First-principles data

With LDA, we obtain for a (001)-oriented film of Ir2NiGe4 (about 11 Å thick (on the ordered crystal's own axes), with Pt for the outermost Ir) a density of states within about 0.2 eV of the Fermi level of 0.422 states/eV per atom.
With r2SCAN, we obtain for SrCoSi (100) in P4/nmm (9.7 Å film) a density of states within about 0.2 eV of the Fermi level of 0.793 states/eV per atom.
With PBEsol, we obtain for TiTaNb (100) in I4mm (8.2 Å film) a density of states within about 0.2 eV of the Fermi level of 1.280 states/eV per atom.
With r2SCAN, we obtain for BaMgAg2In (100) in I-4m2 (6.8 Å film) (remark: doubtful) a density of states within about 0.2 eV of the Fermi level of 0.433 states/eV per atom.
Calculations on WTiSiGe3 in C2 with MGGAC yield a density of states within about 0.2 eV of the Fermi level of 0.307 states/eV per atom.
Calculations on TiTa2Si2 (100) in P4/mbm (13.2 Å film) with optB88-vdW yield a density of states within about 0.2 eV of the Fermi level of 0.618 states/eV per atom.
With LDA, we obtain for the (110) surface of SnSeTe in C2/m (7.6 Å film) a density of states within about 0.2 eV of the Fermi level of 0.478 states/eV per atom.
With r2SCAN, we obtain for Nb6Ru7 (10-11) in R-3m (4.4 Å film) a density of states within about 0.2 eV of the Fermi level of 0.982 states/eV per atom.
Calculations on Mg4La2IrRh in Amm2 with TM yield a density of states within about 0.2 eV of the Fermi level of 0.697 states/eV per atom.
With HSE06, we obtain for Au2AgZn (110) in P4/mmm (6.3 Å film) (remark: doubtful) a density of states within about 0.2 eV of the Fermi level of 0.218 states/eV per atom.
Calculations on the (100) surface of Sc5GeTe4 in I4/m (4.6 Å film) with r2SCAN yield a density of states within about 0.2 eV of the Fermi level of 0.681 states/eV per atom.
With HSE12s, we obtain for NbFeGe (010) in Pnma (3.8 Å film) a density of states within about 0.2 eV of the Fermi level of 0.567 states/eV per atom.
With r2SCAN, we obtain for the (101) surface of Rh2AgSn2 in P4/mbm (11.4 Å film) a density of states within about 0.2 eV of the Fermi level of 0.431 states/eV per atom.
Calculations on HfZr2N (100) in Cmc2_1 (4.8 Å film) with r2SCAN yield a density of states within about 0.2 eV of the Fermi level of 0.909 states/eV per atom.
Calculations on the (100) surface of FeCoGa in I4mm (5.7 Å film) with HSE06 yield a density of states within about 0.2 eV of the Fermi level of 0.300 states/eV per atom and a largest spin moment on one atom of 3.161 μB.
With PBEsol, we obtain for Pd2AuCu2 in C2/m a density of states within about 0.2 eV of the Fermi level of 0.354 states/eV per atom, a shear modulus (Hill average) of 46.75 GPa, a Young's modulus (Hill average) of 129.2 GPa, a Poisson's ratio (Hill average) of 0.382, a longitudinal speed of sound in a polycrystal of 4.366 km/s and a transverse speed of sound in a polycrystal of 1.905 km/s.
Calculations on the (101) surface of AgCu4 in P4/nmm (10.7 Å film) with r2SCAN (remark: doubtful: this method may have relaxed the cell to another structure than the given one) yield a density of states within about 0.2 eV of the Fermi level of 0.290 states/eV per atom.
With LDA, we obtain for a 2D slab of Mo3Re2S7Te3 in Cm (2 layers) a density of states within about 0.2 eV of the Fermi level of 0.184 states/eV per atom.
With optB86b-vdW, we obtain for Y2SiSe (11-20) in R-3m (12.1 Å film) a density of states within about 0.2 eV of the Fermi level of 0.391 states/eV per atom.
Calculations on PtPd3Au2 (101) in P4/mmm (13.6 Å film) with r2SCAN+SOC yield a density of states within about 0.2 eV of the Fermi level of 1.126 states/eV per atom.
Calculations on the (11-20) surface of MgB in R-3m (6.2 Å film) with LDA (remark: doubtful) yield a density of states within about 0.2 eV of the Fermi level of 0.354 states/eV per atom.
Calculations on the (001) surface of CoNi2Al2 in I4/mmm (21.5 Å film) with HISS yield a density of states within about 0.2 eV of the Fermi level of 0.284 states/eV per atom.
With PBEsol, we obtain for WRh5 (010) in Amm2 (6.8 Å film) a density of states within about 0.2 eV of the Fermi level of 1.383 states/eV per atom.
With r2SCAN, we obtain for Ca2LaIr (010) in Pnma (4.8 Å film) a density of states within about 0.2 eV of the Fermi level of 0.590 states/eV per atom.